DFT results

| formula | space group | case | functional | result |
|---|---|---|---|---|
| HfIr6Ga5 | Immm | - | r2SCAN | 4p-projected electron count per Ga site in the occupied bands 2.2; band center ε_4p − EF of occupied Ga states -5.00 eV |
| VRu2Zn | Fm-3m | 99Ru Mössbauer effect | r2SCAN | Ru IS vs. Ru metal -0.21 mm/s; electric quadrupole interaction parameter eQV_zz for ruthenium 0.00 mm/s |
| ScNiPt2 | I4/mmm | - | r2SCAN | ρλ figure of merit along the worst transport axis 14.8 ×10⁻¹⁶ Ω m²; spin polarization of the current 23 % |
| Nb3PoBr7 | P3m1 | - | HSE06 | calculated bandgap 1.4 eV |
| Ti5Sn2 | C2/m | - | r2SCAN | average volume per atom 18 Å³ per atom |
| Na4Zr2Si3O12 | R-3c | - | r2SCAN | elastic shear modulus 62.0 GPa; Young's modulus (Y) 155 GPa; Poisson's ratio 0.25; theoretical density 3.39 g/cc; hydrostatic bulk modulus 96.3 GPa; universal anisotropy 0.40 |
| TlNiP3O9 | R3 | - | r2SCAN+U | 300 K effective density of valence-band states NV 9.6e+20 per cm³; energy separation to the next valence band of the same spin 0.05 eV; depth of the opposite-spin valence-band top below the VBM 0.00 eV |
| Li2FeV(PO4)2(OH)2 | P-1 | - | r2SCAN+U | electron band mass 17.00 m_0 |